Nb4Ru5Zn (P4/mmm), neutral Va_{Zn} center, calculated in a cell of 40 atoms
functional: r²SCAN
density of states N(E) averaged over approximately E_F ± 0.4 eV: 0.913 states/eV per atom